Calculated properties

α-cristobalite SiO2(101) with 4.9 single silanols per nm², band of the rock of CH3 bonded to O (4 modes per cell) at the reacting site after the step O-Hf(OMe)3* + H2O → O-Hf(OH)(OMe)2* + MeOH (earlier: Hf(OMe)4 monomer binds at O-H and loses OMe as MeOH), 1.6 nm² cell by r2SCAN+rVV10 (remark: such values missed their lab check in r2SCAN+rVV10; the product may have lower forms) -> harmonic wavenumber (intensity-weighted mean) 1181 cm-1, harmonic wavenumber with D in place of H 914 cm-1